Simulation summary

L21 Cu2NiSn / B3LYP / lattice constant a 6.146 angstrom; vs expt.: a = 5.958 Å (Cu2MnAl type)
B2 ScCu / SCAN / lattice constant a 3.225 angstrom; vs expt.: a = 3.256 Å (CsCl type, 298 K)